Simulation summary

## purple plague (space group Fm3̄m), freestanding (110) thin film (t = 1.7 nm), 8-layer slab
RPBE on rescaled r2SCAN geometries results
remark: this method missed its lab check on elements' work functions
work function: 4.42 eV

## amorphous In-Ga oxide (In:Ga = 1:1), O atom (bonded to 1 In and 2 Ga; 2.79 Å from the defect) at an O vacancy holding one H (charge -1; as H on metal; the missing O was bonded to 3 In and 1 Ga; nearest metals Ga at 1.5 Å, In at 2.4 Å, In at 2.4 Å, In at 2.5 Å and Ga at 3.6 Å)
LAK on r2SCAN geometries results
remark: such values missed their lab check; a learned potential made the glass; it may ionize in a larger cell; metals trap two of the electrons, and in HSE06 such forms are almost never as stable as charge +1
¹⁷O QCC (C_Q): 5.09 MHz

## clean m-ZrO₂(1̄11), surface Zr atom (bonded to 6 O and H; 1.3 Å below the adsorbate-free surface's top heavy atom) beside intact adsorbed trisilylamine, coverage = 0.75/nm2
PBEsol ΔSCF on r2SCAN+rVV10 geometries results
remark: its lab check passed, but had no case like this; at best metastable, as a reacted form is lower; less sure for a transition metal in a compound
ΔEB(Zr 3d5/2) relative to the substrate line: -0.08 eV

## Fd-3m Ge with [Se_Ge] = 1.4×10²¹ cm⁻³ (3.12% of lattice sites), periodic charge-neutral doping, pristine r2SCAN lattice constants
r2SCAN results
remark: not checked against measurements
theoretical band gap change due to dopant-induced lattice strain alone: -0.054 eV

## Ru solutes at the symmetric Σ3 (111)[11̄0] tilt boundary in bcc W, W-site substitution, solute areal density 2.87 nm⁻²
r2SCAN + Landauer transport results
remark: this method missed its lab check on pure metals' clean boundaries; the functionals differ widely on the added resistance; may not be converged
increase in resistance-area product over the clean boundary: 0.070 fΩ m²
AR: 1.54 fΩ m²
mean electron reflectivity: 56.6 %
Landauer–Büttiker conductance per unit area: 0.3666 ×10¹⁵ S/m²

## clean platinum (111) surface, ordered monolayer of the sulfonic acid C12H26O3S (R-SO3H → RSO3* + ½ H2, R = dodecyl), packing density 5 molecules/nm², 1 per supercell
BEEF-vdW on rev-vdW-DF2 geometries results
remark: this kind of calculation missed its lab check; such changes were mostly too negative; includes a rearrangement of the surface
ΔWF upon coating: -2.25 eV

## parallel CdCl₂/HfSe₂ bilayer (CdCl₂ on top) halfway between AbC AbC and AbC BcA stacking, stacking written from the bottom layer up, anion sites capitalized, lattice mismatch fully accommodated by strain
HSE06-D3(BJ) on r2SCAN+rVV10 geometries results
remark: not checked against measurements; sensitive to the layer spacing, which this method didn't relax
energy difference ΔE from the AbC AbC configuration: 23.07 meV per unit cell

## diamond (carbon), N-S pair (N_C–S_C), charge +2, spin 1/2, about C3v symmetry, nucleus: C with 4 C at 1.52 to 1.55 Å, 4.26 Å from the atom with the most spin, mean of 3 alike
r2SCAN on HSE06 geometries results
remark: in a test radical the isotropic part was over 25% off the all-electron value
¹³C isotropic hyperfine parameter a_iso: 17.6 MHz
anisotropic ¹³C HFC A_aniso (A∥ = A_iso + 2A_aniso): 2.24 MHz

## In-site-doped InP (F-43m) with 6.1×10²⁰ Mn atoms per cm³ (3.12% of that sublattice), neutral dopants in periodic images, cell of undoped host at r2SCAN+rVV10, -43m, no SOC
r2SCAN results
remark: not checked against measurements
magnetic moment per dopant atom: 4 μ_B
local spin moment m_Mn: 4.04 μ_B
spin moment on the atoms adjacent to Mn: -0.18 μ_B

## the gas-phase dissociative ionization e⁻ + Pt(OH)(hfac) → Pt(OH)⁺ + hfac + 2 e⁻, hfac: hexafluoroacetylacetonato
ωB97M-V//ωB97X-D3(BJ) results
remark: not checked against measurements
thermodynamic energy threshold E_thr at 0 K: 12.60 eV

## amorphous InGaO_x (In/Ga = 1/5), O atom (bonded to 3 Ga; 2.91 Å from the defect) at an O vacancy holding two H (charge +2; as one H on metal and a hydroxyl; the missing O was bonded to 3 Ga; nearest metals Ga at 1.9 Å, Ga at 1.9 Å, Ga at 3.1 Å, Ga at 3.8 Å and Ga at 3.9 Å)
HSE06 on r2SCAN geometries results
remark: such values missed their lab check; a learned potential made the glass
¹⁷O QCC (C_Q): 7.43 MHz

## the reaction SiCl3CH3* → CH3* + SiCl3* on Mo/Si-terminated tetragonal MoSi2(110)
r2SCAN+rVV10//rev-vdW-DF2 results
remark: the same calculation in rev-vdW-DF2 missed its lab check; DFT didn't follow the whole path
ETS − EIS, with the adsorbed reactant as initial state: 1.70 eV
apparent activation barrier, referenced to the gas-phase reactant: 0.14 eV

## Si–O bond scission in aqueous SiF₃-OSiH₃, a molecular model of SiO₂, by H2O with the aid of HF, extra explicit waters: 3, etchant: 1 M, mechanism: associative
ωB97M-V/SMD//B3LYP-D4 results
remark: this method missed its lab check; another of the molecules may react from a side branch more easily
gas-phase electronic component of the free-energy barrier at 25 °C: 2.8 kJ/mol
continuum solvation contribution to the Gibbs energy of activation at 25 °C: -19.4 kJ/mol
ZPE correction to the activation free energy at 25 °C: 3.3 kJ/mol
thermal enthalpy part of the Gibbs energy barrier at 25 °C: -2.5 kJ/mol
contribution of the entropy of activation to ΔG‡ at 25 °C (−TΔS‡): 59.4 kJ/mol

## single Ti_Si defect 0.4 Å beneath the Si-terminated ZrSi₂(021) surface, b > a > c, Ti off-site after relaxation
RPBE on rescaled rev-vdW-DF2 geometries results
remark: the same calculation in rev-vdW-DF2 missed its lab check on pure metals
substitution energy of Ti for Si relative to bulk Ti and bulk Si: 1.33 eV
segregation energy E_seg with respect to the same type of site at a depth of 5.3 Å (negative if this site is favoured): -0.47 eV

## amorphous indium gallium zinc oxide with an atomic ratio of In:Ga:Zn = 4:1:1, O atom (bonded to 1 In and 2 Zn; 3.09 Å from the defect) at interstitial H (charge +1; as a hydroxyl; nearest metals In at 2.5 Å, In at 2.5 Å, In at 2.8 Å, In at 3.0 Å and In at 3.3 Å)
r2SCAN results
remark: such values missed their lab check; a learned potential made the glass
¹⁷O QCC (C_Q): 5.36 MHz
EFG asymmetry parameter η: 0.18

## heterostructure of SiO₂ on 4H-SiC with (112̄0) substrate orientation, C atom (bonded to 3 Si at 1.77 to 1.78 Å; 2.1 Å from the defect's centre; 5.1 Å into the 4H-SiC from the interface) at a Si vacancy (charge -3; spin moment 1 μB; 6.8 Å into the 4H-SiC from the interface) in a stack
r2SCAN ΔSCF on HSE06 geometries results
remark: atoms' shifts narrowly missed their lab check; one small model of the interface; the mean of any spin-split line
C 1s binding energy minus its average over interior sites of the 4H-SiC without the defect: -3.09 eV

## the second intermediate in the aqueous cleavage of the Si-N bond of SiF2-NH in the ring SiF2NH(SiH2NH)3 (a cluster model of silicon nitride) by H3PO4, 3 further explicit waters, etchant at 1 mol/L, associative path; at this point: adduct
B3LYP-D4/C-PCM results
Si–N(leaving group) distance: 1.858 Å
length of the new Si-O bond: 1.767 Å
∠(new ligand–central atom–leaving group): 90 °

## amorphous In-Ga oxide (In:Ga = 1:2), O atom (bonded to 3 Ga at 1.88 to 1.93 Å), defect-free, quenched sample 7
r2SCAN with semicore states results
remark: such values missed their lab check; a learned potential made the glass
¹⁷O QCC (C_Q): 6.44 MHz

## amorphous GaZnO_x (Ga/Zn = 1/5), O atom (bonded to 1 Ga and 2 Zn; 2.88 Å from the defect) at interstitial H (charge -1; as H on metal; nearest metals Zn at 1.6 Å, Zn at 1.7 Å, Zn at 3.1 Å, Zn at 3.5 Å and Ga at 3.5 Å)
LAK on r2SCAN geometries results
remark: such values missed their lab check; a learned potential made the glass; usually not the lowest form at this charge; includes a lasting rearrangement of the glass
¹⁷O QCC (C_Q): 5.20 MHz

## isolated Ni(ads) on biaxially strained Cu(111) (ε = −3%, compressive)
transition-state theory on PBEsol with r2SCAN+rVV10's prefactor results
remark: not checked against measurements; functionals disagree on its spin; only a scale, as the barrier is under 3 kT
site-to-site jump frequency per path along the easiest direction at 25 °C: 5.8e+11 s⁻¹
site-to-site jump frequency per path along the easiest direction at 100 °C: 7.6e+11 s⁻¹
site-to-site jump frequency per path along the easiest direction at 250 °C: 1e+12 s⁻¹
site-to-site jump frequency per path along the easiest direction at 400 °C: 1.2e+12 s⁻¹

## germanium, Te at a substitutional site, charge state 0, defect concentration 1×10²⁰ cm⁻³, T = 300 K, within the RTA
r2SCAN + T-matrix and Boltzmann transport results
remark: this method missed its lab check; sensitive to a small gap between the defect's levels
cut-off frequency below which phonon modes account for 50% of the lattice heat conduction: 1.1 THz
phonon mean free path ℓ at which the normalised accumulated κ is 50%: 630 nm

## gas-phase abstraction SiH(N(CH3)2)3 + O → SiH(N(CH2)(CH3))(N(CH3)2)2 + OH
transition-state theory with Eckart tunneling on ωB97M-V//ωB97X-D3(BJ) results
remark: overstated, as the saddle lies below the reactants
log10 of the high-pressure-limit rate constant (cm³ molecule⁻¹ s⁻¹) at 100 °C: -11.1
log10 of the high-pressure-limit rate constant (cm³ molecule⁻¹ s⁻¹) at 200 °C: -11.2
log10 of the high-pressure-limit rate constant (cm³ molecule⁻¹ s⁻¹) at 300 °C: -11.3
log10 of the high-pressure-limit rate constant (cm³ molecule⁻¹ s⁻¹) at 400 °C: -11.3

## gas-phase formation of HfH₄ and SiH₃OCH₃ from HfH₃(CH₃O) and SiH₄ via ligand exchange
transition-state theory with Eckart tunneling on CCSD(T)//ωB97X-D3(BJ) results
remark: not checked against measurements; in ωB97M-V at 300 °C it's limited by the products' separation, so only an upper bound; its basis overbinds saddles with such heavy atoms, so the barrier is probably too low
log10 of the high-pressure-limit rate constant (cm³ molecule⁻¹ s⁻¹) at 100 °C: -30.0
log10 of the high-pressure-limit rate constant (cm³ molecule⁻¹ s⁻¹) at 200 °C: -25.5
log10 of the high-pressure-limit rate constant (cm³ molecule⁻¹ s⁻¹) at 300 °C: -22.6
log10 of the high-pressure-limit rate constant (cm³ molecule⁻¹ s⁻¹) at 400 °C: -20.5

## amorphous GaZnO_x (Ga/Zn = 5/1), Ga atom (bonded to 4 O and 1 H; to 4 O without the defect; 2.05 Å from the defect) at interstitial H (charge -1; as H on metal; nearest metals Ga at 1.6 Å, Ga at 2.1 Å, Ga at 2.5 Å, Ga at 3.0 Å and Ga at 3.7 Å)
HSE06 on r2SCAN geometries results
remark: such values missed their lab check; a learned potential made the glass; usually not the lowest form at this charge; includes a lasting rearrangement of the glass; the sign means little, as η is near 1
gallium-71 quadrupolar coupling C_Q: 13.9 MHz